{"formula": "zinc-blende boron phosphide", "sg": "F-43m", "case": "(110) surface, 6.4-Å-thick slab", "xc": "SCAN", "valence band maximum below the vacuum level [eV]": 6.0}
{"formula": "HfO2S3SeZr", "case": "As replacing O (As_O) (next to 1 S) in a sheet, with 25% arsenic and -2% equibiaxial strain in the sheet plane", "xc": "r2SCAN", "remark": "doubtful: the moment doesn't fit the electron count, so bands are partly filled on this k-mesh", "calculated largest spacing between adjacent energy levels near the Fermi level [eV]": 0.935, "calculated energy separation between the highest filled and lowest empty states [eV]": 0.000}